{"compound": "Fe4As2O9", "space_group": "No. 150", "method": "r2SCAN+U", "max. atomic moment [μ_B]": 3.93, "volume magnetization μ0M [T]": 0.00, "min(E_non-FM) − EFM [meV per magnetic atom]": -133}
{"compound": "Ti", "space_group": "No. 191", "method": "r²SCAN", "remark": "the magnetic order is undecided", "max. atomic moment [μ_B]": 0.46, "volume magnetization μ0M [T]": 0.05, "absolute spin polarisation at the Fermi level [%]": 9, "min(E_non-FM) − EFM [meV per magnetic atom]": -1}
{"compound": "NiRuSbTe3", "space_group": "P21", "method": "r²SCAN", "max. atomic moment [μ_B]": 0.45, "volume magnetization μ0M [T]": 0.00, "absolute spin polarisation at the Fermi level [%]": 0.00, "min(E_non-FM) − EFM [meV per magnetic atom]": -11}
{"compound": "SrLa12Sn2TcO24", "space_group": "No. 2", "method": "r²SCAN", "remark": "the magnetic order is undecided", "max. atomic moment [μ_B]": 1.93, "volume magnetization μ0M [T]": 0.05, "min(E_non-FM) − EFM [meV per magnetic atom]": 0.0}